| compound | space group | functional | remark | mixing energy relative to Li2NaPb and Li2NaHg in the Fm-3m structure [meV per atom] |
|---|---|---|---|---|
| tetragonal PbHgNa2Li4 | #123 | r²SCAN | doubtful: the cell and its end members may not have kept one structure | -4.518 |